Computed values

elpasolite Cs2F6InNa(110) surface, 2 F termination above Cs2NaInF2, from the bulk band edges
functional: HSE06
ionisation energy: 9.81 eV

LaO3Pt(100) surface (Pbcm, orthorhombic), LaO2 termination above O, from the bulk band edges
functional: HSE06
ionisation energy: 5.50 eV